* melt-quenched amorphous InGaZnO4 (quench rate 270 K/ps), O atom (bonded to 2 In, 1 Ga and 1 Zn at 2.03 to 2.17 Å), defect-free quenched configuration #1: HSE06 on r²SCAN geometries (remark: such values missed their lab check; a learned potential made the glass) quadrupole coupling C_Q of ¹⁷O -0.94 MHz